crystal & symmetry & case & functional & remark & result \\
\hline
monoclinic Sn$_2$TeSe$_6$ & #12 & - & r2SCAN+rVV10 & - & energy cost of exfoliation per unit area (ΔE$_{exf}$) 17.4 meV/Å²; E$_{exfol}$/atom 75 meV atom⁻¹; ionization potential of the 2D sheet 5.81 eV \\
luzonite-type GaIn$_3$As$_4$ & #215 & substitutional tin impurity at the indium site (SnIn), growth conditions most conducive to defect formation & r2SCAN+rVV10 with HSE06 band edges & - & defect formation enthalpy with the Fermi energy at midgap -0.22 eV \\
hexagonal InAuLa & #189 & neutral indium-site vacancy (VIn), at the In-rich extreme & r2SCAN & - & defect formation energy (no ionic relaxation) 1.95 eV \\
marinite Li$_2$MnS$_2$O$_8$ & - & (0 1 0)-oriented surface, outermost layer O (out of LiO$_2$), subsurface SO, LiO (out of LiO$_2$) and O, from the bulk band edges & r2SCAN+U & - & ionisation energy 7.97 eV \\
RbMnF4·H2O & C2/c & (10-1) surface, ending in H over HO & r2SCAN+U & - & isotropic part of the surface stress tensor (positive for tension) 0.2 N/m \\
Ti2PtAuAl2 & P-6m2 & (0001) surface, ending in Ti over PtAl & r2SCAN & - & work function 3.26 eV \\
baddeleyite (ZrO$_2$) & - & aluminum–tantalum defect pair (AlZr–TaZr) & HSE06 & at or just beyond a band edge in HSE06 & charge-state transition level (1-/2-) referenced to the VBM 5.26 eV; charge-state transition level (1-/2-) under the CBM -0.05 eV \\
Ca2SiO3(OH)2 & Pbca & (010) surface, ending in CaO2 over CaO, from the bulk band edges & r2SCAN & - & ionisation energy 6.21 eV \\
tetragonal Co$_2$YB$_2$ & #139 & (0 0 1)-oriented surface, outermost layer Y, subsurface B & r2SCAN & - & work function 3.37 eV \\
KNa2P3O9 & P-1 & Tb on Na's site, site 2i at 0.23 0.93 0.83, in the growth that favours it most & r2SCAN with HSE06 band edges & further charges may be stable & defect formation enthalpy with the Fermi energy at midgap 1.41 eV \\
tetragonal As$_2$O$_5$ & - & substitutional molybdenum impurity at the arsenic site (MoAs), lattice site 4a (0.1 0.1 0), host decomposition products as atomic reservoirs & r2SCAN with HSE06 band edges & - & defect formation enthalpy with the Fermi energy at midgap 0.21 eV \\
monoclinic Hg$_2$Ge$_2$AsP$_3$ & #5 & small hole polaron & r2SCAN & no self-trapped carrier was found & trapping energy E$_{trap}$ 0.00 eV \\
wurtzite AlN & P63mc & S on N's site next to Si on Al's site & PBE0 & - & complex binding energy ((S$_{\mathrm{N}}$–Si$_{\mathrm{Al}}$)$^{2+}$ from S$_{\mathrm{N}}^{1+}$ + Si$_{\mathrm{Al}}^{1+}$, > 0 is attractive) -0.68 eV; complex binding energy ((S$_{\mathrm{N}}$–Si$_{\mathrm{Al}}$)$^{1+}$ from S$_{\mathrm{N}}^{0}$ + Si$_{\mathrm{Al}}^{1+}$, > 0 is attractive) 0.43 eV \\
hexagonal Mo$_3$Zn$_2$O$_8$ & #186 & (10$\bar{1}$0)-oriented surface, outermost layer 2 O, subsurface Zn$_2$O$_2$ & r2SCAN+U & - & outward relaxation of surface O atoms relative to the slab center -0.06 Å \\
SrMg2Sb2 & P-3m1 & interstitial Sb & r2SCAN+rVV10 with HSE06 band edges & further charges may be stable & PL FWHM (300 K, hole capture, initial charge 0) 0.33 eV \\
orthorhombic Zr$_4$GeN$_2$ & #63 & (1 3 0)-oriented surface, outermost layer Ge, subsurface Zr & r2SCAN & - & work function 3.52 eV \\
double perovskite Cs2NaBiF6 (110) & - & outermost layer a half layer of F, subsurface Cs2NaBiF2 & r2SCAN & - & E$_{SS}$ − E$_V$ (filled surface states) 0.39 eV; energy of the lowest unoccupied surface state below the CBM 0.16 eV; isotropic part of the surface stress tensor (positive for tension) -0.1 N/m \\
monoclinic MgTeO$_4$ & #13 & (0 1 0)-oriented surface, outermost layer 2 O, subsurface Mg & r2SCAN & - & outward relaxation of surface O atoms relative to the slab center 0.04 Å \\
hexagonal Mg$_6$ScCa & #187 & (10$\bar{1}$1)-oriented surface, outermost layer CaMg, subsurface ScMg & r2SCAN & - & work function 3.00 eV \\
Sr2Mn3As2O2 & I4/mmm & (001) surface, ending in As over 2 Mn & r2SCAN & - & work function 5.53 eV \\
orthorhombic BiAsSe & #62 & (1 0 1)-oriented surface, outermost layer Se, subsurface Bi & r2SCAN+rVV10 & - & isotropic part of the surface stress tensor (positive for tension) 0.6 N/m \\
monoclinic Al$_2$SrO$_4$ & #4 & substitutional chlorine impurity at the oxygen site (ClO), Wyckoff position 2a at (0.34, 0.5, 0.33), chemical potentials most favourable to the defect & r2SCAN with HSE06 band edges & - & formation energy in the +1 charge state with the Fermi level at the valence band maximum -1.80 eV; formation energy in the 0 charge state with the Fermi level at the valence band maximum 3.85 eV; formation energy in the -1 charge state with the Fermi level at the valence band maximum 8.32 eV \\
monoclinic InBiS & #12 & (4 0 $\bar{1}$)-oriented surface, outermost layer Bi, subsurface InS, from the bulk band edges & HSE06 & - & ionisation energy 5.13 eV \\
tetragonal ZrBaO$_3$ & #140 & interstitial hydrogen (H$_{\mathrm{i}}$) & DD-RSH-CAM & - & charge-state transition level (1+/1-) referenced to the VBM 4.83 eV; charge-state transition level (1+/1-) under the CBM 0.99 eV \\
antiferroelectric NaCN & #59 & (0 1 0)-oriented surface, outermost layer NaCN, subsurface NaCN & r2SCAN & - & isotropic part of the surface stress tensor (positive for tension) 0.4 N/m \\
rhombohedral GaInZnO$_4$ & #160 & substitutional phosphorus impurity at the zinc site (PZn), growth conditions most conducive to defect formation & r2SCAN with HSE06 band edges & further charges may be stable & defect formation enthalpy with the Fermi energy at midgap -2.73 eV \\
C7H9Cl4Hg2NO & P-1 & (-111) surface, ending in H over H and H & r2SCAN+rVV10 & - & surface energy γ 0.16 J m⁻² \\
rhombohedral Mn$_3$La$_{11}$C$_{18}$ & #148 & (0001)-oriented surface, outermost layer La, subsurface La$_9$Mn$_3$C$_{18}$ & r2SCAN & - & work function 2.44 eV \\
hexagonal Sn$_3$CuZr$_5$ & #193 & (0001)-oriented surface, outermost layer half a layer of Zr$_2$Cu, subsurface Zr$_3$Sn$_3$ & r2SCAN & - & isotropic part of the surface stress tensor (positive for tension) 1.4 N/m \\
monoclinic Nb$_2$SnTe$_4$ & #14 & - & r2SCAN+rVV10 & - & electron affinity (EA) of a single layer 4.37 eV; monolayer thickness t (top to bottom atomic plane) 3.78 Å; bulk interlayer spacing 7.16 Å; shortest interlayer contact distance d$_{min}$ 3.84 Å \\
monoclinic Zn$_3$CaO$_4$ & #8 & zinc-site vacancy (VZn), 2a position with (x, y, z) = (0.24, 0, 0.89) & r2SCAN with HSE06 band edges & further charges may be stable & emission linewidth at 300 K for electron capture by the -1 charge state 0.48 eV \\
zinc blende ZnTe & #216 & B$_{\mathrm{i}}$ diffusion, +1 charge state & HSE06 & - & migration barrier for 3D diffusion 0.99 eV \\